[HSE06 hybrid DFT] Ga2AlN3 (space group P-4m2), neutral N vacancy (site 2 of 3), 48-atom cell: calculated gap between filled and empty levels = 0.000 eV